[PBEsol] alpha-cristobalite SiO2 (101) surface carrying 4.9 × 10¹⁴ single silanols/cm², band of the O-H stretch of weakly hydrogen-bonded OH bonded to Si (one mode per cell) at the reacting site before the step O-SiH3* + H2O → O-SiH2(OH)* + H2 (earlier: SiH3(NiPr2) binds at O-H and loses NiPr2 as HNiPr2), supercell cross-section 1.6 nm² (remark: not checked against measurements): IR band intensity per simulation cell (electric field along the surface normal) = 69 km/mol